DFT results

| Compound | Space group | System | Method | Remark | Result |
|---|---|---|---|---|---|
| polar Pca2₁ phase of ZrO2 with 12.5 cat.% Ti | - | (001) film, 0% biaxial strain, Zr28Ti4O64 SQS cell, homogeneous polarization switching via the tetragonal phase | r²SCAN | not checked against measurements | reaction energy of polarization switching, E_final − E_initial, without dopant rearrangement 6.7 meV per formula unit; half the switched polarization along c 45.5 μC cm⁻² |
| C2H5 on EtCp-precovered Mo(110) (2.3 EtCp/nm²) | - | periodic surface cell of 1.75 square nanometres | rev-vdW-DF2 | this method missed its lab check on clean surfaces | ΔE_form (ref. CH4(g) and H2(g)) 0.90 eV |
| P substituting for C close to the interface of SiO2 with the polar 4H-SiC surfaces | - | 1.2 Å into the 4H-SiC from interface 1, the Si face, (0001), of 4H-SiC against SiO2, at a site bonded to 4 Si, Fermi level at the VBM of 4H-SiC, against black P and graphite | r²SCAN | one site in one model; not checked against measurements | ΔH_f (q = +1) 0.04 eV |
| S-substituted polar orthorhombic Hf0.5Zr0.5O2 (Pca2_1) with S on 6.25% of the anion sites | - | zero stress, single Hf16Zr16O60S4 SQS, lowest-energy unconstrained switching path found, 32 f.u. reversed | r2SCAN+rVV10 | not checked against measurements; the path passes a structure below both polar states | ΔE_sw (switching barrier) 19.5 meV per formula unit |
| amorphous In-Zn oxide (In:Zn = 1:2) | - | Zn atom (bonded to 4 O; 2.54 Å from the defect) at interstitial H (charge -1; as a hydroxyl; nearest metals Zn at 2.5 Å, Zn at 2.7 Å, In at 2.8 Å, Zn at 2.8 Å and In at 3.1 Å) | r²SCAN | such values missed their lab check; a learned potential made the glass; it may ionize in a larger cell; metals trap two of the electrons, and in HSE06 such forms are almost never as stable as charge +1; includes a lasting rearrangement of the glass | ⁶⁷Zn quadrupolar coupling constant C_Q 13.6 MHz; EFG asymmetry parameter η 0.27 |
| clean (0001) face of Al2O3 in the alpha phase | - | surface Al atom (bonded to 3 O, and to Br of the adsorbate; 0.4 Å above the adsorbate-free surface's top heavy atom; one of 3 alike) beside intact adsorbed TiBr4, 0.73 nm⁻² coverage | HSE06 ΔSCF on r2SCAN+rVV10 geometries | its lab check passed, but had no case like this; partly dissociated, with a bond stretched by over 18%; its calibration, in a metal, may not carry over | Al 2p3/2 core-level binding energy (CLBE, from the surface's pre-adsorption vacuum level, aligned to one measured peak) 78.91 eV |
| regular Si-Si bond near the Si4O5N2/Si(001) interface with 2 F atoms added | - | in the amorphous Si4O5N2, 0.1 Å away from interface 2 | r²SCAN | one site in one model; a lower state of another sort isn't counted; not checked against measurements | binding energy (positive if bound) relative to 2 separate atoms of interstitial F 5.3 Å into the Si (Fermi level at the VBM of Si) 2.23 eV; binding energy (positive if bound) relative to 2 separate atoms of interstitial F 5.3 Å into the Si (Fermi level at mid-gap of Si) 2.99 eV; binding energy (positive if bound) relative to 2 separate atoms of interstitial F 5.3 Å into the Si (Fermi level at the CBM of Si) 3.36 eV |
| HCOOH(ads) → COOH(ads) + H(ads) on Ru(10-15) with 1.2 nm⁻² of preadsorbed 2,3-dimethylbutadiene | - | 1.69 nm² cell, dmbd: 2,3-dimethylbutadiene | rev-vdW-DF2 | - | C-H separation at the saddle point for the dissociating bond 1.19 Å; magnitude of the imaginary frequency at the transition state in the rigid-slab approximation 44 cm^-1; net Bader charge on the adsorbate in the activated complex -0.49 e; zero-point vibrational energy correction to the forward reaction barrier -0.07 eV |
| a 6-atom Mg cluster on bare TiC(100) | - | unreacted with the surface | GGA-PBEsol | the same calculation in r2SCAN+rVV10 missed its lab check; a larger cell may hold a lower, longer shape | heaped or upright minus flat-lying energy difference 0.88 eV |
| free-standing (001) slab of antipolar orthorhombic (Pbca) ZrO2 with 6 cation layers | - | orientation indexed to a 10.1 × 5.3 × 5.1 Å cell, clean slab, 1 substitutional La at Zr sites with 1 interstitial H in each 53 Å² lateral cell, dopants in cation layer 1 from the surface | r2SCAN+rVV10 | not checked against measurements; includes a lasting rearrangement of the host; the k-mesh can miss a band edge | depth of the valence band maximum below the vacuum level of the face near the dopants 6.61 eV; ionisation potential of the surface furthest from the dopants 6.98 eV; electron affinity of the surface near the dopants 2.73 eV; E_EA at the face opposite the dopant side 3.11 eV; calculated E_g (counting any surface states) 3.9 eV |
| normal-density SiO2 continuous random network generated by bond switching | - | one HCl molecule, at one cell's bottleneck, in a ring of 7 Si and 7 O atoms, centred 2.27 Å from the nearest atom of the undisturbed glass, closest contact H to O 1.92 Å | PBE0-D3(BJ) on r2SCAN+rVV10 geometries | not checked against measurements; the glass is a bond-switching model; the top is approximate, as no saddle converged | E_TS − E_gas for permeation (TS: highest point of the easiest path through the glass, gas: free-gas reference state) 1.05 eV; diffusion activation energy E_D (maximum along the most favourable pathway through the glass, measured from the most stable site) 1.40 eV |
| the gas-phase dissociative electron attachment e⁻ + Cr(CO)5(CNMe) → Cr(CO)5⁻ + CNMe | - | CNMe: methyl isocyanide | PBE0-D3(BJ)//ωB97X-D3(BJ) | not checked against measurements | thermochemical onset at 0 K -0.17 eV |
| the reaction Ta(NH2)(Cp)* + H* → Ta(NH2)* + CpH* on N-terminated ε-TaN(10-11) | - | - | optB88-vdW//rev-vdW-DF2 | this method puts whole depositions too far uphill | energy change of the surface reaction, each species adsorbed on its own 1.35 eV |
| VSi2 | P6222 | free-standing 1.17 nm diameter [2-1-10] nanowire, 39 atoms per repeat, as V13Si26 | r²SCAN | - | proportion of bulk bonds up to 2.99 Å long missing from the unrelaxed as-cut structure 21 %; fraction of undercoordinated atoms in the ideal bulk-cut structure 64 % |
| zincite (zinc monoxide) | - | carbon on the oxygen site, total magnetic moment 0 μB for q = +4 and 1 μB for q = +3 | HISS | the same atoms are lower as another defect; one charge is never the lowest (negative U); an unsure charge correction; such values missed their lab check | E_rel (q = +4, from the q = +3 geometry) 1.36 eV; Huang–Rhys S of the final charge state +4 after a vertical transition at the geometry of charge state +3 72; 1D effective phonon energy ħΩ, charge +4, +4/+3 CCD 17 meV; 1D effective phonon energy ħΩ, charge +3, +4/+3 CCD 17 meV; full width at half maximum of the emission band at 0 K for hole capture at charge +3 0.41 eV |
| amorphous In-Zn oxide (In:Zn = 2:1) | - | In atom (bonded to 5 O; 3.83 Å from the defect) at interstitial H (charge -1; as H on metal; nearest metals In at 1.8 Å, In at 1.9 Å, In at 3.0 Å, In at 3.4 Å and Zn at 3.7 Å) | LAK on r2SCAN geometries | such values missed their lab check, which had only other elements; a learned potential made the glass; usually not the lowest form at this charge; includes a lasting rearrangement of the glass | QCC C_Q for In-115 -189 MHz |
| TaC | Fm-3m | dissolved Os, rich limits set by the pure elements or spontaneous vacancies, ignoring other compounds | RPBE on r2SCAN geometries | not checked against measurements | activation energy for interstitial diffusion at equilibrium under Ta-rich conditions, referenced to the most stable site 8.17 eV; activation energy for interstitial diffusion at equilibrium under C-rich conditions, referenced to the most stable site 8.59 eV |
| Si (Fd-3m) with Mn on 0.781% of the Si sites (3.9×10²⁰ cm⁻³) | - | periodic array of neutral dopants, at the undoped r2SCAN lattice, no spin-orbit coupling | TASK on r2SCAN geometries | not checked against measurements; its carriers are neither clearly free nor bound; the valence band edge is ill-defined | mean energy of the minority-spin Mn d level in the conduction band above the valence band edge 2.12 eV; lower band edge of the minority-spin Mn d states inside the conduction band, above E_V 1.62 eV; E_top of the minority-spin Mn d conduction-band level − E_VBM 2.71 eV; filling fraction of the minority-spin Mn d level resonant with the conduction band 0.0 %; on-site Mn contribution to the minority-channel Mn d state in the conduction band 37 % |
| amorphous In-Ga-Zn oxide (In:Ga:Zn = 5:1:6) | - | O atom (neighbours Ga at 1.87 Å (which has 4 O), In at 2.13 Å (6 O), In at 2.35 Å (6 O), In at 2.43 Å (5 O)), defect-free, quenched sample 7 | LAK ΔSCF on r2SCAN geometries | not checked against measurements; a learned potential made the glass | ΔBE(O 1s) relative to the O mean in the defect-free film 0.18 eV |
| low-k organosilicate glass (SiCOH) with a 1:3 CH3:Si ratio (Si30C10O55H30 supercell) | - | reaction Si-CH3 + HBr → Si-Br + CH4 of one molecule with one Si-CH3 bond, scission of one 1.84 Å bond chosen for its low-energy product, with 3 O and 1 C around the attacked silicon and 3 H and 1 Si around the leaving carbon, whose other bonds lie 111°, 111° and 111° from it | rev-vdW-DF2 on r2SCAN+rVV10 geometries | barely checked against measurements; the glass is a bond-switching model; probably about 0.2 eV too low, to judge by coupled cluster on molecules | E_TS (vs. free gas + empty glass) 1.64 eV; activation energy E_a from the lowest-energy pre-reaction state at the bond 2.12 eV |
| Ga2O3 with an amorphous structure | - | O atom (bonded to 3 Ga; 2.56 Å from the defect) at an O vacancy holding one H (charge -1; as H on metal; the missing O was bonded to 3 Ga; nearest metals Ga at 1.9 Å, Ga at 1.9 Å, Ga at 2.0 Å, Ga at 2.6 Å and Ga at 3.2 Å) | r²SCAN | not checked against measurements; a learned potential made the glass; metals trap two of the electrons; without the cell's charged background, about 0.2 eV higher per unit of positive charge; with the core hole its sign may differ | O 1s XPS binding energy shift (initial-state approximation) referenced to the mean of all O sites in the defect-free film 0.77 eV; defect-induced initial-state shift in the O 1s binding energy of the same atom 0.38 eV |
| adsorbate-free Ir(111) | - | Br atom (bonded to Ti) of intact adsorbed TiBr4, 0.98 nm⁻² coverage | PBEsol ΔSCF on r2SCAN+rVV10 geometries | not checked against measurements | Br 3d5/2 binding energy shift relative to Br bonded to Ti in gas-phase TiBr4 (work function of the adsorbate-free surface added) -2.24 eV |
| aqueous-phase TS2 for Si-N bond dissociation of the silicon nitride cluster Si(NH2)2(OH)-NH2 by OH⁻ accompanied by N(CH3)4⁺ | - | 3 further explicit waters, etchant at 1 mol/L, its parts already together, associative path; at this point: H transfer | B3LYP-D4/C-PCM | - | Si–N_LG distance (LG: leaving group) 1.906 Å; magnitude of the imaginary vibrational frequency 977 cm^-1 |
| monolayer GaSe-type AlSe on a polar monolayer of CuInP2Se6 | - | √3×√3 on 1×1 cells, rotated by 30°, the polar layer strained to fit, the polar layer's dipole away from GaSe-type AlSe, which lies on its side without the Cu | HSE06 on r2SCAN+rVV10 geometries | not checked against measurements | valence band maximum relative to the vacuum above (at 0.57 of the way from Γ to M in the supercell's folded zone) -6.270 eV; contribution of layer 1 from the bottom to the valence band maximum 11 %; contribution of layer 2 from the bottom to the valence band maximum 89 %; conduction band minimum at the supercell Γ point relative to the vacuum level above -4.492 eV; proportion of the conduction-band-edge state localised in layer 1 from the bottom 98 %; proportion of the conduction-band-edge state localised in layer 2 from the bottom 2 % |